Compound, Case, Method, "Perpendicular kinetic energy of the ejecting fragment, t = 13.4 fs [eV]", "Perpendicular kinetic energy of the ejecting fragment, t = 25.2 fs [eV]", "Perpendicular kinetic energy of the ejecting fragment, t = 46.36 fs [eV]", "Perpendicular kinetic energy of the ejecting fragment, t = 81.38 fs [eV]", "Perpendicular kinetic energy of the ejecting fragment, t = 152.93 fs [eV]", "Perpendicular kinetic energy of the ejecting fragment, t = 220.49 fs [eV]"
Cl/Si(100) at a coverage of 10.2 nm⁻² (substrate initially bare with p(2×2) buckled dimers), "recoil ejection of Cl from the surface, kick along the outward normal to the Cl atom, which has 1 Cl-Si bond to the surface and is outermost, 1.18 nm² cell at 0 K, one trajectory after a recoil of 3.683 eV, the departing fragment being the kicked atoms with any ligands that hung on them, less any that have broken away", r2SCAN molecular dynamics, 3.00, 2.01, 0.61, 0.44, 0.19, 0.11